{"compound": "Y₂SnTiO₆", "space_group": "R32, #155", "method": "PW91", "me* [m₀]": 4.29}
{"compound": "In₄Sb₃P", "space_group": "P4̄3m, #215", "method": "LDA", "remark": "doubtful: it includes the strain energy of another functional's geometry", "enthalpy of formation [eV atom⁻¹]": -0.09}
{"compound": "ZnSiN₂", "space_group": "R3m, #160", "system": "under an applied pressure of 5 GPa", "method": "PW91", "computed direct band gap [eV]": 0.941}
{"compound": "AlB3N4", "space_group": "Imm2", "method": "PBE+D3(BJ)", "mean atomic volume [Å3/atom]": 10.0}
{"compound": "MgB₂TiO₆", "space_group": "R3̄, #148", "method": "SevenNet-0 (machine-learned potential)", "lowest q = 0 optical phonon frequency ν_opt (minus sign if imaginary) [cm-1]": 219.0}
{"compound": "TbIn₂Ga", "space_group": "Fm3̄m, #225", "method": "MACE-MPA-0 (machine-learned potential)", "lowest q = 0 optical phonon frequency ν_opt (minus sign if imaginary) [cm-1]": 53.89}
{"compound": "Ba₃ZrTi₂O₉", "space_group": "P4mm, #99", "system": "+2.4% strain along [100], no Poisson relaxation", "method": "PBEsol", "computed direct band gap [eV]": 1.972}
{"compound": "Mn2Cu3Ni3", "space_group": "P4mm", "method": "PBEsol", "enthalpy of formation [eV atom⁻¹]": 0.00}